Computed values

a-SiO₂ (4.1 OH/nm²), loss peak (mostly the O-H stretch of hydrogen-bonded OH bonded to Si) in the infrared difference spectrum (after less before, reacting groups only, field normal to the surface, 20 cm-1 line width) of the step O-H* + (O)2MoCl3* → (O)3MoCl2* + HCl (earlier: MoCl5 binds at O-H and loses Cl as HCl, then the grafted group loses Cl as HCl to another O-H), supercell cross-section 1.5 nm² by r2SCAN+rVV10 (remark: not checked against measurements; one small patch, and a learned potential made the glass; noisy force constants; the product may have lower forms) -> infrared (IR) absorption intensity lost per simulation cell, as for one line of the same height 15 km/mol